Calculated properties

crystal, symmetry, system, functional, result
Ba2ZrTiO6, P4/mmm, +3% uniaxial strain along [001], DFT (LDA), unit-cell edge length a 4.034 Å; lattice parameter c 8.308 Å; mass density 6.261 g/cm³; mean nearest-neighbor separation 2.146 Å; shortest center-to-vertex distance in the Ti coordination polyhedron 1.846 Å; longest Ti–X distance (X = first-shell neighbor) 2.103 Å
SnZrBa2O6, P4/mmm, -, DFT-PBE, me* 0.30 m_0
TiNb2MoN4, P3m1, +0.5% biaxial strain in the (11-20) plane, DFT-PBE, DOS within ~0.2 eV of EF 0.390 states/eV per atom; E_strained − E_unstrained 0.976 meV per atom; avg. in-plane stress (+ = tension) 3.219 GPa
AlScN2, P4/mmm, -, rev-vdW-DF2, formation energy -1.66 eV/atom
Ga4Te2SeS, P3m1, -, SCAN, "calculated direct gap Eg,dir 0.448 eV"
CdFeSb2S2, Pm, -, SCAN, DOS within ~0.2 eV of EF 0.577 states/eV per atom
SnTi2BaO6, Fm-3m, -, DFT-PBE, me* 0.62 m_0
TaHf3C4, Pm-3m, -, DFT-PBEsol, lowest Γ-point phonon frequency excluding acoustic modes (imaginary reported as negative) 153.3 cm⁻¹
BaPbSn2O6, I-42m, -, DFT-PBE, me* 0.48 m_0
GaInY2N4, R3m, -, revTPSS, me* 0.33 m_0
AlTi3Rh4, Im-3m, using the Ni4Ti3Al cell parameters, DFT-PBEsol, mean nearest-neighbor separation 2.554 Å; ⟨d⟩ from the Rh site to its 8 NNs 2.554 Å
Ti2ZrPb3O9, P4/mmm, -, DFT-PBEsol, atomic volume 12.8 Å3/atom